Simulation summary

Formula & Symmetry & Case & Functional & Remark & Result \\
\hline
PtCu2Al & I-4m2 & Si substituting for Al, 1 in 8 & HSE & doubtful: it includes the strain energy of another functional's geometry & substitution energy E_sub 0.9 eV \\
Au5Cu & - & (100)-cut slab, ~10 Å thick, outermost Au replaced by Li & WC & doubtful & near-Fermi-level density of states (DOS, window half-width ≈ 0.2 eV) 0.282 states/eV per atom \\
Cs2K2HgSb2 & R-3m & (11-20) surface, 6.1 Å film & TM & doubtful: it includes the strain energy of another functional's geometry & E_surf 0.2 J m⁻² \\
Hf3TiS4Se4 & Pm & - & HSE06+D3 & - & calculated energy band gap 0.9 eV \\
orthorhombic BeHgZnS3 & Imm2 & Sb on the S site (next to 2 Be), substituted fraction x = 1/15 & GGA-PBEsol & - & total spin magnetic moment of the cell 1 μB; largest local magnetic moment (spin contribution) 0.142 μB \\
rhombohedral In2S2Se & R-3m & - & HSE06+D3 & - & electron effective mass 0.26 m₀ \\
hexagonal La5Si3O & P63/mcm & F on the O site, substituted fraction x = 1/4 & vdW-DF-cx & - & near-Fermi-level density of states (DOS, window half-width ≈ 0.4 eV) 0.701 states/eV per atom \\
monoclinic Ta3MoN4(110) & P2/m & slab thickness = 7.5 Å & r²SCAN & - & near-Fermi-level density of states (DOS, window half-width ≈ 0.2 eV) 0.461 states/eV per atom \\
Ni7GaAs2 & I4/mmm & (100) surface, 5.4 Å film & GGA-PBEsol & - & calculated energy band gap 0.0 eV \\
MgAgCu2 & - & (100)-cut slab, ~10 Å thick ({110} of the parent tetragonal lattice) & HSE & - & electron work function 3.8 eV \\
NiCl2 & P63mc & sheet, 2 layers & MS2 & - & net magnetization 0.7 μB/atom \\
cubic CuMn2Se4 & Fd-3m & - & r2SCAN+rVV10 & - & near-Fermi-level density of states (DOS, window half-width ≈ 0.4 eV) 0.381 states/eV per atom; spin polarisation near the Fermi level 88.15 %; largest local magnetic moment (spin contribution) 3.848 μB \\
trigonal NaSrGaF6 & P312 & neutral F monovacancy, 27 atoms per supercell, pure elements as reference & HSE & - & energy of formation 6.0 eV \\
tetragonal Sc5RhAu4(110) & P4/mmm & slab thickness = 4.7 Å & r2SCAN+SOC & - & electron work function 3.6 eV \\
hexagonal ScAgGe(11-20) & P-6m2 & slab thickness = 10.8 Å & GGA-PBEsol & - & electron work function 4.4 eV \\
YNiP2 & I-4m2 & Te substituting for P, 1 in 18 & DFT-LDA & - & near-Fermi-level density of states (DOS, window half-width ≈ 0.4 eV) 0.319 states/eV per atom \\
monoclinic FeCo3Pt & P21/m & - & PET-OMat-S (machine-learned potential) & - & bulk modulus 177 GPa \\
monoclinic Pd3NiSiGe3 & Pm & - & GGA-PBEsol & - & ΔEf -0.5 eV per atom \\
face-centered cubic Ni & - & substitutional vanadium, substituted fraction x = 1/27 & PBEsol+DMFT & - & largest lasting magnetic moment of any d shell in the paramagnetic regime 0.295 μB; max. instantaneous d moment 1.887 μB \\
monoclinic KTi3O6 & P21/m & - & GGA-PBEsol & - & bulk modulus 104 GPa \\
hexagonal YFe3Ni2 & P6/mmm & neutral Y-on-Fe antisite defect, 36 atoms per supercell, pure elements as reference & r²SCAN & - & energy of formation 1.7 eV \\
hexagonal Ca6PdSb2 & P-62m & As on the Sb site, substituted fraction x = 1/6 & r²SCAN & - & a-axis length 8.261 angstrom; c 4.526 angstrom; average distance from the dopant site to its 9 nearest neighbors 3.243 angstrom; atomic volume change ΔΩ/Ω0 -1.666 % \\
orthorhombic CrIn2SbO8 & Cmmm & F on the O site (next to 1 Cr), substituted fraction x = 1/16 & HSE & doubtful & calculated largest Eg near the Fermi energy 1.719 eV \\
Pt4NiAg & P4/mmm & (110) surface, 3.9 Å film & r²SCAN & - & net magnetization 0.3 μB/atom \\